Mo5 Ta2 (I4/mmm, tetragonal) by DFT-PBEsol -> calculated bandgap energy 0.00 eV
Ca4IrCu (C2/c), (001) surface, 5.3 Å film by hybrid DFT (HSE06) -> calculated bandgap energy 0.00 eV
ordered UO2Br0.75Cl0.25, 2D form by DFT-PBEsol (remark: doubtful) -> calculated bandgap energy 0.00 eV
(001) Al4 Ge2 Ni1 Sc2 surface (I4/mmm, tetragonal), 9.3 Å thin film by DFT (r2SCAN) -> calculated bandgap energy 0.00 eV
Hf1 La1 Pt2 Sc1 (F222, orthorhombic) by DFT (r2SCAN) -> calculated bandgap energy 0.00 eV
(11-20) Li1 Lu1 Te2 surface (R-3m, rhombohedral), 18.9 Å thin film by HISS+SOC -> calculated bandgap energy 1.79 eV
Rh2NiAl (Fm-3m), (110) surface, 8.3 Å film by DFT (LDA) -> calculated bandgap energy 0.00 eV
CrPO5 (P4/n) by hybrid DFT (HSE06) -> calculated bandgap energy 3.36 eV
ordered ZrRhIn0.25Ga0.75 (Imm2, orthorhombic) by hybrid DFT (HSE06) -> calculated bandgap energy 0.00 eV
Sc2TiZn3 (P4/mmm), (110) surface, 4.6 Å film by HSEsol -> calculated bandgap energy 0.00 eV
(10-10) Ir1 Ni1 surface (R-3m, rhombohedral), 6.1 Å thin film by vdW-DF -> calculated bandgap energy 0.00 eV
(010) Ag2 Cd1 S3 Se1 Si1 surface (Cm, monoclinic), 11.7 Å thin film by MS0 -> calculated bandgap energy 1.75 eV
(001) Ge2 Mg1 O6 Sn1 surface (C2/c, monoclinic), 10.7 Å thin film by HISS -> calculated bandgap energy 4.33 eV
Hf4 Mo3 (C2/m, monoclinic) by DFT-PBEsol -> calculated bandgap energy 0.00 eV
ScSH (P-6m2), (11-20) surface, 6.9 Å film by hybrid DFT (HSE06) -> calculated bandgap energy 2.41 eV
Se2 Te1 Zr3 (R32, rhombohedral) by hybrid DFT (HSE06) -> calculated bandgap energy 0.00 eV
Cr3 Sn1 (Pm-3n, cubic) by HISS -> calculated bandgap energy 0.00 eV
(100) La1 N1 Ni2 Sb1 surface (Cmcm, orthorhombic), 5.6 Å thin film by DFT (r2SCAN) -> calculated bandgap energy 0.00 eV
(001) Hf1 Mo6 Ta5 surface (Immm, orthorhombic), 20.4 Å thin film by DFT (r2SCAN) -> calculated bandgap energy 0.00 eV
(10-10) Cu3 Ir1 surface (P6_3/mmc, hexagonal), 4.5 Å thin film by hybrid DFT (HSE06) -> calculated bandgap energy 0.00 eV
ordered AuInTe1.75Se0.25 (Cm, monoclinic) by hybrid DFT (HSE06) -> calculated bandgap energy 1.78 eV
Cu1 Ga1 O2 (Cmcm, orthorhombic) by hybrid DFT (HSE06) -> calculated bandgap energy 2.44 eV; vs measured: Cu1 Ga1 O2 (phase not stated): optical gap 3.6 eV (direct absorption edge, at F and L points)
La2 O1 Sn1, (001)-cut slab, thickness ≈ 9 Å, indices referred to the ordered cell by DFT-PBEsol -> calculated bandgap energy 0.00 eV
Bi5 Ge1 Pt3 (P31m, trigonal) by DFT-PBEsol -> calculated bandgap energy 0.00 eV